We ran PET-OMat-S (machine-learned potential) on the (100) surface of HfTiO4 (space group I-4m2) (3.9 Å film) and found that its E_surf is 0.6 J/m2.